DFT results

Formula  System  Method  Remark  Result
hexagonal Ti(0001)/rhombohedral InSe(0001) stack  -  r²SCAN+rVV10 with HSE06 band edges  this method failed a lab check: a barrier's change between two metals on one substrate  electron barrier height 0.82 eV; hole barrier height 0.30 eV
LaScO3(001)–Ni(111) interface  -  r²SCAN+rVV10  this method failed a lab check: a work of adhesion's change between two substrates  work of separation (WoS) 1.65 J/m²; W_adh (upper limit 2 × metal surface energy) 1.65 J/m²; contact angle θ 109 deg
BO0.91N0.39 gate dielectric on 4H-SiC  -  r²SCAN with hybrid band edges  a learned potential made the glass  valence-edge offset (hole barrier) 1.243 eV
I41/amd GdVO4(100) on P42/nmc ZrO2(101)  -  r²SCAN+rVV10 with HSE06 band edges  4f levels left out  valence-band edge of GdVO4 above that of ZrO2 0.06 eV; conduction-band edge of GdVO4 above that of ZrO2 -1.17 eV
fluorite-type NiSi2(110) grown on orthorhombic SiS2(010)  -  r²SCAN+rVV10  this method failed a lab check: work of separation  work of interfacial separation 0.25 J/m²
largely disordered BaMg on amorphous Al2O3 with 2 O/nm² between them  -  r²SCAN with HSE06 band edges  a learned potential made the glass; doubtful  hole barrier height 5.456 eV
Ga on Ga2AsSb(001)  -  r2SCAN meta-GGA  -  interfacial energy 0.53 J/m²
tetragonal AlGaAs2(112) [zincblende (110)] covered by tetragonal CdSiAs2(110), lattice match 3  -  r²SCAN+rVV10 with dielectric-dependent hybrid r²SCAN band edges  not checked against measurements  valence-band edge of CdSiAs2 above that of AlGaAs2 0.11 eV; conduction-band edge of CdSiAs2 above that of AlGaAs2 -0.20 eV
Cr3Si/Si(110), with segregated Se  -  r²SCAN with HSE06 band edges  this method failed its lab check  electron barrier height 0.32 eV; hole barrier height 0.80 eV
zinc-blende AlSb(110) covered by orthorhombic YF3(010)  -  r²SCAN+rVV10 with HSE06 band edges  -  valence-band edge of YF3 above that of AlSb -7.15 eV; conduction-band edge of YF3 above that of AlSb 1.61 eV
In0.4375Ga0.5625As0.125P0.875/AlAs heterostructure, (001) orientation, at the in-plane lattice constant of In0.375Ga0.625P  -  HSE06 + SOC  -  conduction-band edge of AlAs above that of In0.4375Ga0.5625As0.125P0.875 -0.105 eV; valence-band edge of In0.4375Ga0.5625As0.125P0.875 above that of AlAs 0.165 eV; calculated Eg(In0.4375Ga0.5625As0.125P0.875) 1.839 eV; calculated Eg(AlAs) 1.899 eV
WB2 on 3C-SiC(110)  -  r2SCAN meta-GGA  -  interfacial energy 3.23 J/m²
rutile-type SiO2(100)–Rh(111) interface  -  r²SCAN+rVV10  -  interfacial distance 2.76 Å
Bi in place of As at the interface of Al0.25Ga0.75As on GaAs(001)  1.56×10¹⁴ per cm²  HSE06 hybrid DFT  -  impurity segregation energy (interface minus bulk GaAs) 0.00 eV; impurity segregation energy (interface minus bulk Al0.25Ga0.75As) -0.08 eV; energy change on moving the impurity from the interior of GaAs to the interior of Al0.25Ga0.75As 0.08 eV; band offset shift (Al0.25Ga0.75As − GaAs) 0.00 eV
crystalline Ta3Zr on top of HfO2, with 2 interfacial O atoms per nm²  -  r2SCAN meta-GGA  a learned potential made the glass  Φm,vac (separated metal slab) 4.255 eV; unrelaxed work of separation 3.134 J/m²
cubic VH2(111)/orthorhombic Sr2Sn(100) stack  -  r²SCAN+rVV10 with HSE06 band edges  this method failed a lab check: a barrier's change between two metals on one substrate  electron barrier height 0.56 eV; hole barrier height -0.03 eV